Simulation summary

According to r2SCAN+U, Ca3Fe2Si3O12 (Ia-3d) (remark: without LO-TO splitting) has a highest phonon wavenumber at q = 0 (without LO–TO splitting) of 992 1/cm. Measurements on Ca3Fe2Si3O12 (Ia-3d) find a highest zone-centre phonon of 995 cm⁻¹ (andradite, highest Raman-active band, Raman spectroscopy).